{"compound": "HgZn3SeTe3", "space_group": "Pmm2", "method": "Stillinger-Weber (force field)", "remark": "without LO-TO splitting", "highest phonon wavenumber at q = 0 (without LO–TO splitting) [cm⁻¹]": 305}
{"compound": "Li2Al2SeS3", "space_group": "C2", "method": "HISS", "remark": "without LO-TO splitting", "highest phonon wavenumber at q = 0 (without LO–TO splitting) [cm⁻¹]": 448}
{"compound": "MgCdGe2As4", "space_group": "I-4", "system": "at p = 1 GPa", "method": "PET-OMat-S (machine-learned potential)", "remark": "without LO-TO splitting", "highest phonon wavenumber at q = 0 (without LO–TO splitting) [cm⁻¹]": 287}
{"compound": "Ca2Mn2Ge2C", "space_group": "C2/m", "method": "DFT-r2SCAN", "remark": "doubtful: the run may have ended in a false, metastable or unconverged electronic or spin state; without LO-TO splitting", "highest phonon wavenumber at q = 0 (without LO–TO splitting) [cm⁻¹]": 492}
{"compound": "LaCu2In3", "space_group": "P6/mmm", "method": "SG4", "remark": "without LO-TO splitting", "highest phonon wavenumber at q = 0 (without LO–TO splitting) [cm⁻¹]": 221}
{"compound": "In4PAsSb2", "space_group": "Pmm2", "system": "(001)-plane biaxial strain: +0.5%", "method": "DFT-PBEsol", "remark": "without LO-TO splitting", "highest phonon wavenumber at q = 0 (without LO–TO splitting) [cm⁻¹]": 277}
{"compound": "Sr2PbSnO6", "space_group": "P2_1/c", "system": "at p = 8 GPa", "method": "DFT-r2SCAN", "remark": "without LO-TO splitting", "highest phonon wavenumber at q = 0 (without LO–TO splitting) [cm⁻¹]": 731}
{"compound": "Zn3HgS3Te", "space_group": "Pmm2", "method": "PET-MAD-S 1.6 (machine-learned potential)", "remark": "without LO-TO splitting", "highest phonon wavenumber at q = 0 (without LO–TO splitting) [cm⁻¹]": 298}
{"compound": "Zn2STe", "space_group": "P3m1", "system": "-1.2% biaxial strain in the (11-20) plane", "method": "DFT-PBEsol", "remark": "without LO-TO splitting", "highest phonon wavenumber at q = 0 (without LO–TO splitting) [cm⁻¹]": 332}
{"compound": "KIrTe2", "space_group": "P-3m1", "method": "PET-OMAD-S (machine-learned potential)", "remark": "without LO-TO splitting", "highest phonon wavenumber at q = 0 (without LO–TO splitting) [cm⁻¹]": 176}
{"compound": "SrLaPt2P2", "space_group": "P-3m1", "method": "DFT-PBEsol", "remark": "without LO-TO splitting", "highest phonon wavenumber at q = 0 (without LO–TO splitting) [cm⁻¹]": 303}
{"compound": "B2AsN", "space_group": "P-4m2", "method": "DFT-HSE06", "remark": "without LO-TO splitting", "highest phonon wavenumber at q = 0 (without LO–TO splitting) [cm⁻¹]": 889}